DFT results

* AlRh [Pm-3m], vacancy-mediated lanthanum diffusion, on Al's site, paired with a vacancy of Al: PBEsol on r²SCAN geometries (remark: the same calculation in r2SCAN missed its lab check; an upper bound) activation energy for diffusion with a frozen-in vacancy concentration 1.65 eV
* AlTi$_2$C [P6$_3$/mmc], vacancy-mediated cadmium diffusion, on Al's site, paired with a vacancy of Al: RPBE on r²SCAN geometries (remark: the same calculation in r2SCAN missed its lab check) activation energy for diffusion with a frozen-in vacancy concentration 0.68 eV
* TiSi2 [Cmcm], Ca migration by the vacancy mechanism, on Si's site, paired with a vacancy of Si, axes a < c < b: PBEsol on r²SCAN geometries (remark: the same calculation in r2SCAN missed its lab check) activation energy for diffusion with a frozen-in vacancy concentration 0.41 eV
* Ni$_2$Si [Pnma], vacancy-mediated manganese diffusion, on Ni's site, paired with a vacancy of Ni, axes b < a < c: RPBE on r²SCAN geometries (remark: the same calculation in r2SCAN missed its lab check) activation energy for diffusion with a frozen-in vacancy concentration 1.15 eV
* ZrB$_2$ [P6/mmm], vacancy-mediated cadmium diffusion, on Zr's site, paired with a vacancy of Zr: PBEsol on r²SCAN geometries (remark: the same calculation in r2SCAN missed its lab check; may not be converged with the cell's size) activation energy for diffusion with a frozen-in vacancy concentration 5.19 eV
* NbAl3 [I4/mmm], Bi migration by the vacancy mechanism, on Al's site, paired with a vacancy of Al: RPBE on r²SCAN geometries (remark: the same calculation in r2SCAN missed its lab check) activation energy for diffusion with a frozen-in vacancy concentration 0.24 eV
* TiRu [Pm-3m], vacancy-mediated tantalum diffusion, starting from Ta on Ru's site and a vacancy of Ru, whose lowest pair has Ta moved to Ti's site: optB86b-vdW on r²SCAN geometries (remark: the same calculation in r2SCAN missed its lab check; an upper bound) activation energy for diffusion with a frozen-in vacancy concentration 4.09 eV
* TaB2 [P6/mmm], Pd migration by the vacancy mechanism, on Ta's site, paired with a vacancy of Ta: PBEsol on r²SCAN geometries (remark: the same calculation in r2SCAN missed its lab check) activation energy for diffusion with a frozen-in vacancy concentration 5.21 eV